compound & space group & case & measured & theory & remark & result \\
\hline
C$_5$H$_{10}$N$_2$O$_6$ & No. 4 & pressure: 4 GPa & - & rVV10 & - & lowest zone-center optical phonon frequency (negative if imaginary) 75.48 1/cm \\
GaPt$_9$Sc$_2$ & No. 123 & - & - & DFT-PBEsol & - & lowest zone-center optical phonon frequency (negative if imaginary) 60.85 1/cm \\
Cd4Hg6TeS3Se6 & Pm & - & - & MACE-MPA-0 (machine-learned potential) & - & lowest zone-center optical phonon frequency (negative if imaginary) 16.63 1/cm \\
KCNS & No. 57 & uniaxial strain ∥ [100]: +3% & unstrained KCNS (Pbcm): refractive index 1.66 (at 589 nm) & DFT-PBEsol & - & lowest zone-center optical phonon frequency (negative if imaginary) 59.15 1/cm; average high-frequency dielectric constant 2.932; orientationally averaged refractive index in the long-wavelength limit 1.712 \\
SnZnPb$_2$Te$_4$ & No. 160 & - & - & PET-OMAD-S (machine-learned potential) & - & lowest zone-center optical phonon frequency (negative if imaginary) 24.44 1/cm \\
PtCs$_2$TeO$_6$ & No. 164 & - & - & PET-OMAD-S (machine-learned potential) & - & lowest zone-center optical phonon frequency (negative if imaginary) 32.65 1/cm \\
AgAuSr & No. 12 & - & - & SevenNet-l3i5 (machine-learned potential) & - & lowest zone-center optical phonon frequency (negative if imaginary) 42.60 1/cm \\
Al$_5$In$_2$As$_6$Sb & No. 160 & - & - & PET-MAD-S 1.6 (machine-learned potential) & - & lowest zone-center optical phonon frequency (negative if imaginary) 29.54 1/cm \\
BiCuSr & No. 129 & - & - & SevenNet-0 (machine-learned potential) & - & lowest zone-center optical phonon frequency (negative if imaginary) -36.93 1/cm \\
CuScTe2 & I-42d & - & - & SevenNet-0 (machine-learned potential) & - & lowest zone-center optical phonon frequency (negative if imaginary) 40.16 1/cm \\
AlIr$_4$Nb & No. 216 & - & - & PET-OMat-S (machine-learned potential) & - & lowest zone-center optical phonon frequency (negative if imaginary) -125.2 1/cm \\
AuYO$_2$ & No. 194 & uniaxial strain ∥ [11$\bar{2}$0]: +3% & - & DFT-PBEsol & - & lowest zone-center optical phonon frequency (negative if imaginary) 19.56 1/cm; average high-frequency dielectric constant 5.616; orientationally averaged refractive index in the long-wavelength limit 2.370 \\
strontium digallide & No. 191 & uniaxial strain ∥ [1$\bar{1}$00]: +4.5% & - & DFT-r2SCAN & - & lowest zone-center optical phonon frequency (negative if imaginary) 71.16 1/cm \\
Co$_6$IrMo & No. 123 & - & - & SevenNet-0 (machine-learned potential) & - & lowest zone-center optical phonon frequency (negative if imaginary) 117.0 1/cm \\
carbon disulfide & No. 136 & pressure: 4.5 GPa & - & PET-MAD-S 1.6+D3(BJ) (machine-learned potential) & - & lowest zone-center optical phonon frequency (negative if imaginary) 108.8 1/cm \\
WNi8 & I4/mmm & - & - & MACE-MPA-0 (machine-learned potential) & - & lowest zone-center optical phonon frequency (negative if imaginary) 124.2 1/cm \\
SrCuSn & P63/mmc & - & - & HSEsol & - & lowest zone-center optical phonon frequency (negative if imaginary) 56.72 1/cm \\
Ag$_3$Ca$_3$AsP$_2$ & No. 174 & - & - & DFT-PBEsol & - & lowest zone-center optical phonon frequency (negative if imaginary) 74.52 1/cm \\
tetragonal magnesium fluoride & - & -3% (001) biaxial strain, out-of-plane dimension fixed & - & CHGNet 0.3.0 (machine-learned potential) & - & lowest zone-center optical phonon frequency (negative if imaginary) 51.52 1/cm \\
Ir$_3$MoTi$_2$Hf$_2$ & No. 119 & - & - & PET-MAD-S 1.6 (machine-learned potential) & - & lowest zone-center optical phonon frequency (negative if imaginary) 73.37 1/cm \\
Sn$_4$PdPtBa$_2$ & No. 38 & - & - & MACE-MPA-0 (machine-learned potential) & - & lowest zone-center optical phonon frequency (negative if imaginary) 47.71 1/cm \\
La$_4$AsS$_7$ & No. 115 & - & - & DFT-r2SCAN & - & lowest zone-center optical phonon frequency (negative if imaginary) 50.03 1/cm \\
Ga$_2$FeMgCa & No. 123 & - & - & PET-OMat-S (machine-learned potential) & not the ground state & lowest zone-center optical phonon frequency (negative if imaginary) 48.87 1/cm \\
Sm₃InO & Pm3̄m & - & - & MACE-MPA-0 (machine-learned potential) & - & lowest zone-center optical phonon frequency (negative if imaginary) 84.10 1/cm \\
Ga$_3$In$_2$P$_2$Sb$_3$ & No. 160 & - & - & PET-MAD-S 1.6 (machine-learned potential) & - & lowest zone-center optical phonon frequency (negative if imaginary) 29.62 1/cm \\
V2CoGa & Ama2 & - & - & MACE-MPA-0 (machine-learned potential) & - & lowest zone-center optical phonon frequency (negative if imaginary) 95.92 1/cm \\
Cd$_7$Se$_6$Te & No. 160 & - & - & MACE-MPA-0 (machine-learned potential) & - & lowest zone-center optical phonon frequency (negative if imaginary) 17.41 1/cm \\
CoPuC$_2$ & No. 38 & - & - & DFT-r2SCAN & doubtful & lowest zone-center optical phonon frequency (negative if imaginary) 155.3 1/cm \\
CoIr4Zn & P4/mmm & - & - & DFT-PBEsol & - & lowest zone-center optical phonon frequency (negative if imaginary) 63.39 1/cm \\
LiMgRbTe$_2$ & No. 119 & - & - & AM05 & - & lowest zone-center optical phonon frequency (negative if imaginary) 44.38 1/cm \\
GaFe$_2$Si & No. 123 & - & - & DFT-PBEsol & - & lowest zone-center optical phonon frequency (negative if imaginary) 180.3 1/cm \\
Ni2Mn & P-3m1 & - & - & MACE-MPA-0 (machine-learned potential) & not the ground state & lowest zone-center optical phonon frequency (negative if imaginary) 90.82 1/cm \\